Pd8Si2S (C2/m), (110) surface, 3.8 Å film by PBEsol+DMFT -> largest local d moment surviving at long times in the paramagnet 0.022 μB, largest equal-time local magnetic moment of any d shell 0.703 μB, quasiparticle mass enhancement 1.033
Si₂C (0 1 0) (P2/m), 7.7-Å-thick slab by GGA-PBEsol -> surface energy 1.84 J/m2
Ca₂Mg₅Y (I4/mmm), neutral native Ca interstitial, supercell size: 32 atoms, reference: pure elements by GGA-PBEsol -> defect formation enthalpy ΔHf 1.51 eV
Sn₂Si₇C (R3m), neutral Sn monovacancy (next to 3 C and 1 Si), supercell size: 40 atoms, reference: pure elements by HSE06 hybrid DFT (remark: doubtful: it includes the strain energy of another functional's geometry) -> defect formation enthalpy ΔHf 4.44 eV